Simulation summary

α-cristobalite SiO2(101) with 4.9 single silanols per nm², reaction O-W(NtBu)2(NMe2)* + N2H4 → O-W(NtBu)2(NHNH2)* + HNMe2 (co-reactant's ligand exchange; following O-H* + W(NtBu)2(NMe2)2 → O-W(NtBu)2(NMe2)* + HNMe2; the grafted W is bonded to one O of the surface), 1.63 nm² cell; transition-state theory on r²SCAN+rVV10 (remark: this method missed its lab check on barriers; a higher saddle may lie on the way; a lower path may exist); log10 of the rate constant of crossing the barrier in s⁻¹ (from the adsorbed state, 300 °C) 4.3; log10 of the rate constant of crossing the barrier in s⁻¹ (from the adsorbed state, 400 °C) 5.7
monoclinic HfO2 in P21/c, Ba_Hf–H_i pair, ground-state structure at each charge state q; hybrid DFT (HSE06) (remark: not checked against measurements); relaxation volume (charge -1, Fermi level at the valence band top) 20.6 Å³; relaxation volume (charge -1, Fermi level at the conduction band bottom) 20.6 Å³; slope of the formation energy with tensile biaxial strain in the (001) plane (charge -1, Fermi level at the valence band top) -442 meV/%; slope of the formation energy with tensile strain under uniaxial stress along [100] (charge -1, Fermi level at the valence band top) -172 meV/%
a free-standing (-201) film of 6 cation layers cut from θ (C2/m) Al2O3, indexed on a 11.8 × 2.9 × 5.6 Å cell, 2×1 cell, with 2 H2O taken up on each face per 41 Å² cell; LDA on r²SCAN+rVV10 geometries (remark: not checked against measurements; sensitive to the arrangement of H); magnitude of the difference between its faces' vacuum levels 0.01 eV
Si, Al_Si–Se_Si pair, charge 0, spin 1/2, about C3v symmetry, nucleus: Al with 3 Si at 2.41 Å and 1 Se at 2.55 Å, part of the defect, 4.04 Å from the atom with the most spin; hybrid DFT (HSE06) (remark: probably depends on the cell's size; the isotropic part lacks core polarization); principal ²⁷Al hyperfine value (smallest in size) -0.19 MHz; principal ²⁷Al hyperfine value (middle in size) -0.19 MHz; principal ²⁷Al hyperfine value (largest in size) 5.78 MHz